Simulation summary

Formula & Symmetry & System & Functional & Result & measured \\
\hline
NaHoCl$_4$ & P2/c, no. 13 & - & r2SCAN+rVV10 & V/N 26.2 Å³/atom & - \\
BaCa$_2$Sb$_2$ & Pnma, no. 62 & - & r2SCAN & magnetic moment 0.00 μ_B/atom & - \\
1.05 µm GeSi film with a doping density of 1 × 10^15 cm^-3 & - & - & diode avalanche simulation with ionisation coefficients from HSE06-matched PBE bands and PBE phonons & reverse breakdown voltage 29.8 V & - \\
Tl$_2$TeI$_4$ & I4/mmm, no. 139 & - & G0W0@r2SCAN & quasi-particle gap from single-shot GW 2.34 eV & - \\
indium arsenate & Pnma, no. 62 & - & r2SCAN & formation energy from the elements -1.59 eV/atom & InAsO4 (phase not stated): formation enthalpy = -233.8 kcal/mol (298 K) \\
+2%-strained Si(111) with a mixed 2:1 H/Br termination & - & - & r2SCAN & EA 4.59 eV & - \\
zb-AlGaN$_2$ layer (thickness d = 20 µm, doping N = 5.5 × 10¹⁵ cm⁻³) & - & - & PBE bands corrected to HSE06 with PBE electron-phonon scattering, in energy-diffusion and device equations & reverse breakdown voltage 3420 V; critical electric field 2.84 MV/cm & - \\
sulvanite-type copper vanadium telluride & - & - & the study of doping limits (r2SCAN+rVV10, against HSE06's band edges) & n-type doping limit below the conduction band minimum -0.16 eV; VBM-referenced Fermi energy at the hole-doping limit -0.19 eV & - \\
InAs grown cation-first on GaIn$_3$PAs$_3$ that is strained by +1% & - & - & PBEsol & absolute strain in the barrier layer 1.65 % & - \\
Pb3TiO6 & R3 & - & rev-vdW-DF2 & magnetic moment 0.00 μ_B/atom & - \\
ZrNBr & R-3m & (0001) surface & r2SCAN+D4 & E$_{vac}$ − E$_{VBM}$ 6.50 eV & - \\
BaYb$_4$Si$_5$ & Cmcm, no. 63 & non-spin-polarized & r2SCAN+rVV10 & D$_{calc}$ 6.50 g/cm^3; cohesive energy (E$_{coh}$) 4.22 eV/atom; N(E$_F$) 0.904 per eV per atom & - \\